r²SCAN+D4 run on ZrAsBr (space group Pmmn) finished: density = 5.01 g/cm³, energy above competing phases = 110 meV/atom
r2SCAN run on Y2MgNi2 (space group P4/mbm) finished: density = 5.25 g/cm³, energy above competing phases = 5 meV/atom, cohesive energy = 4.17 eV/atom, states at Fermi level = 0.72 per eV per atom
PBE run on Rb₂Sn₂Te₃ (space group I2₁3) finished: density = 3.62 g/cm³, energy above competing phases = 66 meV/atom, cohesive energy = 2.74 eV/atom
r2SCAN run on La₃InB (space group Pm-3m) finished: density = 5.89 g/cm³, energy above competing phases = 196 meV/atom, cohesive energy = 4.35 eV/atom, states at Fermi level = 1.05 per eV per atom
PBEsol run on LiMg₂Pt (space group Fm-3m) finished: density = 6.45 g/cm³, states at Fermi level = 0.37 per eV per atom
r²SCAN+rVV10 run on HgPt₃Te₂ (space group R-3m) finished: density = 11.21 g/cm³, cohesive energy = 4.06 eV/atom, states at Fermi level = 0.654 per eV per atom
r2SCAN run on Sc₃ZrIn₂N₂ (space group P3m1) finished: density = 5.83 g/cm³, energy above competing phases = 32 meV/atom, cohesive energy = 5.34 eV/atom, states at Fermi level = 0.44 per eV per atom
r²SCAN+rVV10 run on α-PbO (space group P4/nmm) finished: density = 9.34 g/cm³, energy above competing phases = -197 meV/atom, cohesive energy = 4.25 eV/atom [experiment: density = 9.3 g/cm³ (litharge (tetragonal)), cohesive energy = 3.4214 eV per atom (red, 0 K)]
r2SCAN run on KNO (space group C2/c) finished: density = 2.42 g/cm³, energy above competing phases = 10 meV/atom, cohesive energy = 3.68 eV/atom
r2SCAN run on K₆(B₃O₆)(N₃)₃ (space group R32) finished: density = 1.93 g/cm³, energy above competing phases = 91 meV/atom, cohesive energy = 4.75 eV/atom
r²SCAN+rVV10 run on MgGaCl₃ (space group Pm-3m) finished: density = 2.83 g/cm³, energy above competing phases = 137 meV/atom, cohesive energy = 3.33 eV/atom
r²SCAN+rVV10 run on YBC (space group C2/m) finished: density = 4.37 g/cm³, cohesive energy = 6.71 eV/atom, states at Fermi level = 0.222 per eV per atom
r2SCAN run on MoB₂C (space group R-3m) finished: density = 5.93 g/cm³, energy above competing phases = 732 meV/atom, cohesive energy = 6.01 eV/atom, states at Fermi level = 0.31 per eV per atom
r2SCAN run on Cs₂BiH (space group Cmcm) finished: density = 3.86 g/cm³, energy above competing phases = 4 meV/atom
r²SCAN+rVV10 run on Cs₂LiCl₃ (space group Cmcm) finished: density = 3.42 g/cm³, energy above competing phases = 9 meV/atom, cohesive energy = 3.45 eV/atom
r2SCAN run on SrCd₅Zn₂ (space group Immm) finished: density = 7.15 g/cm³, energy above competing phases = 37 meV/atom, cohesive energy = 1.45 eV/atom, states at Fermi level = 0.40 per eV per atom